Calculated properties

Formula, System, Theory, Remark, "E_seg,min (from a substitutional site in bulk Al3Sc, negative if bound) [eV]"
Ta substituting for Al at the Σ11 (113)[1-10] symmetric tilt grain boundary in L12 Al3Sc, one solute atom per 1.11 nm², GGA-PBEsol, not checked against measurements, -0.30